DFT results

[r2SCAN] BeMg4Se3Te2 [Imm2, No. 44]: calculated E_gap = 2.53 eV
[HSE06] Ca2OsBiO6 [R-3], -1% biaxial strain in the (0001) plane: strain component in the direction normal to (0001) = 0.970 %
[PBEsol] Fe3Pd3Mn2 [Pmmm, No. 47] (remark: not the ground state): volume per atom = 13.3 Å³/atom
[OFR2] Au3PSe4 [Pmn21]: volume per atom = 23.6 Å³/atom
[PBEsol] UCu2P2 [P-3m1, No. 164] (remark: doubtful): N(E) within ~0.2 eV of EF = 0.861 states/eV per atom
[LDA] RuGaCl6 [R-3, No. 148] (remark: doubtful: it includes the strain energy of another functional's geometry): E_f = -0.94 eV atom⁻¹
[MACE-MPA-0 (machine-learned potential)] MgNi2 [Fd-3m, No. 227]: bulk modulus B = 122 GPa
[optB88-vdW] C2N2O6S2 [C2/c, No. 15], at 6 gigapascals: calculated E_gap = 3.36 eV
[r2SCAN] Pb5Sn2Se2Te5 [R3m, No. 160]: cell length a = 4.516 Å, cell parameter along the c axis = 77.41 Å, D_calc = 7.541 g/cm3, average nearest-neighbor distance = 3.159 Å, smallest first-neighbour distance of tin = 3.072 Å, longest Sn bond length in the first coordination shell = 3.193 Å
[r2SCAN-L] Ti3Pt2NiGe3 [P3m1, No. 156]: E_f = -0.78 eV atom⁻¹
[mTASK] RuRh3Co2 [P3m1, No. 156]: magnetic moment = 0.82 μB per atom
[TPSS] TiVFeCo [F-43m], +1.6% biaxial strain in the (001) plane: magnetic moment = 0.46 μB per atom
[HSE06] AgAlSe2 [I4/mcm, No. 140] (remark: doubtful: it includes the strain energy of another functional's geometry): E_f = -0.60 eV atom⁻¹
[MACE-MPA-0 (machine-learned potential)] Y6In2O [Fm-3m, No. 225] (remark: without LO-TO splitting): highest optical phonon frequency at Γ = 258 cm⁻¹
[r2SCAN] H-type La2Si2O7 [P-1, No. 2], uniaxially strained by -1.6% along [010]: longest O bond length in the first coordination shell = 1.667 Å, average Poisson strain = 0.232 %
[MACE-MPA-0 (machine-learned potential)] MnCu7 [I4/mmm, No. 139]: bulk modulus B = 132 GPa